Computed values

monoclinic Hf3ZrS5Se3 in Pm, +3% uniaxial deformation along [100] by DFT (LDA) (remark: doubtful: the gap is so narrow that the bands may be inverted) → effective mass of electrons 0.41 m0